Computed values

According to PBEsol, the Li$_2$RaSiS$_4$ (100) surface in I$\bar{4}$2m, tetragonal (6.6 Å thick) has a γ$_{surf}$ of 0.44 J/m2.

At the HSE06 level, a (010)-oriented surface of Ni-Cu-Sn compound Ni$_3$CuSn$_3$ in Cm, monoclinic (4.0 Å thick) (remark: doubtful: it includes the strain energy of another functional's geometry) shows a γ$_{surf}$ of 1.12 J/m2.